Simulation summary

## hexagonal La2O3 (space group P-3m1), Sn on La's site, charge -2, spin 1/2, about C1 symmetry, nucleus: La with 7 O at 2.34 to 3.05 Å, 3.67 Å from the atom with the most spin
r2SCAN on HSE06 geometries results
remark: this charge is never the stable one
net spin within the atom's Voronoi cell: 0.050 electrons

## the reaction SiH2C(CH3)(NCH3)2* → SiHC(CH3)(NCH3)2* + H* on Ni/Si-terminated NiSi(010) (axes b < a < c)
harmonic transition-state theory on r2SCAN+rVV10//rev-vdW-DF2 results
remark: the same calculation in rev-vdW-DF2 missed its lab check on barriers
decadic logarithm of the forward rate coefficient in s⁻¹ at 200 °C: 8.3
decadic logarithm of the forward rate coefficient in s⁻¹ at 300 °C: 9.2
decadic logarithm of the forward rate coefficient in s⁻¹ at 400 °C: 9.9
log10 k_b (s⁻¹ per site, unit coverages) at 300 °C: 7.8

## reaction Ru(C2H5)Cp(CO)2* + O* → Ru(CH3CH)Cp(CO)2* + OH* on Ru(0001) precovered with 7.5 O per nm², supercell area of 1.59 nm²
harmonic transition-state theory on optB88-vdW//rev-vdW-DF2 results
remark: the same calculation in rev-vdW-DF2 missed its lab check on clean surfaces' barriers; an adsorbed state may be short-lived; may be too fast, as any rise to the separated fragments isn't counted
log10 of the forward rate constant in site⁻¹ s⁻¹ at 200 °C and unit coverages: -3.2
log10 of the forward rate constant in site⁻¹ s⁻¹ at 300 °C and unit coverages: -0.5
log10 of the forward rate constant in site⁻¹ s⁻¹ at 400 °C and unit coverages: 1.4

## 4H-silicon carbide, Sc_Si–Al_Si complex, ground-state configuration in each charge state
DD-r2SCAN results
remark: the pair may not be bound; not checked against measurements
relaxation volume in charge state -2 with the Fermi level at the valence band maximum: 13.9 Å3
relaxation volume for q = -2, E_F at the CBM: 13.0 Å3
slope of defect formation energy vs. (001) biaxial tensile strain, charge state -2, Fermi level at VBM: -365 meV/%
minimum ∂E_form/∂ε over orientations, uniaxial tension along [100] with lateral relaxation, charge state -2, Fermi level at E_v: -147 meV/%
max. dE_f/dε over orientations (uniaxial stress ∥ [100], tensile ε > 0, q = -2, E_F = E_VBM): -145 meV/%